Simulation summary

MACE-MPA-0 (machine-learned potential) gives ZrTaSi2 [Pmmm] a formation enthalpy of -0.35 eV/atom.
PET-OMat-S (machine-learned potential) predicts that AsCu₂PSi [P4mm] has a formation enthalpy of 0.20 eV/atom.
r2SCAN gives In2GaP2As [P3m1] a formation enthalpy of -0.37 eV/atom.
PBEsol gives B₂Ir₃Pt₃Ti₂ [P4mm] (remark: doubtful: it includes the strain energy of another functional's geometry) a formation enthalpy of -0.40 eV/atom.
r2SCAN gives GeNi₆Pt₂Si₇ [Pm] a formation enthalpy of -0.49 eV/atom.
PBEsol gives InNbO₆Pb₂ [Amm2] a formation enthalpy of -1.82 eV/atom.
MACE-MPA-0 (machine-learned potential) gives AlGaP₂ [R3m] (R3m-type order, 25% pairs of dissimilar atoms) a formation enthalpy of -0.53 eV/atom.
PBE predicts that BaCaO₆TiZr [F-43m] has a formation enthalpy of -3.12 eV/atom.
PBEsol predicts that Au₂GeP₂ [Cmcm] (remark: doubtful: it includes the strain energy of another functional's geometry) has a formation enthalpy of 0.01 eV/atom.
r2SCAN gives PtCu2 [I4/mmm] (remark: doubtful: it includes the strain energy of another functional's geometry) a formation enthalpy of -0.13 eV/atom.
PET-OMAD-S (machine-learned potential) gives Ge₉Si₃Sn₄ [P3m1] a formation enthalpy of 0.07 eV/atom.
LDA gives Ni₂PtSi₄Zr [Pm] (remark: doubtful: it includes the strain energy of another functional's geometry) a formation enthalpy of -0.58 eV/atom.